Computed values

Crystal  Method  Remark  Result
P-3m1 SiTe2(0001) on P42/mnm CoF2(100)  r2SCAN+rVV10  -  d_min (film–substrate) 3.24 Å; interfacial dipole -0.34 eV
cobalt sulfarsenide (010) [Pca21] on zinc selenide (100) [F-43m]  r2SCAN+rVV10  -  work of separation W_sep 0.86 J m⁻²; d_min (film–substrate) 2.39 Å; interfacial dipole 0.51 eV
PtSn4 on Si(110)  r2SCAN with HSE06 band edges  this method failed its lab check  n-type Schottky barrier height 0.76 eV; p-type Schottky barrier height 0.36 eV
tungsten(110)–lead fluoride (110) (fluorite type) interface  r2SCAN+rVV10 with HSE06 band edges  -  n-type Schottky barrier height 2.35 eV
zirconia(101) [P42/nmc]/Ca2PI(0001) [R-3m]  r2SCAN+rVV10 with HSE06 band edges  -  valence band step from Ca2PI to ZrO2 -2.24 eV; conduction band step from Ca2PI to ZrO2 1.13 eV
copper antimony disulfide (100) [Pnma] on antimony triiodide (10-11) [R-3]  r2SCAN+rVV10  -  work of separation W_sep 0.28 J m⁻²; d_min (film–substrate) 2.55 Å; interfacial dipole 0.01 eV
zinc selenide (110) [F-43m] on aluminum arsenide (110) [F-43m]  r2SCAN+rVV10  -  ideal work of separation 1.53 J m⁻²; closest approach of atoms across the junction 2.40 Å; interfacial dipole -0.11 eV
cadmium telluride (110) [F-43m]/neodymium phosphate (001) [P21/c]  r2SCAN+rVV10 with HSE06 band edges  4f levels left out  valence band step from NdPO4 to CdTe 3.45 eV; conduction band step from NdPO4 to CdTe -2.78 eV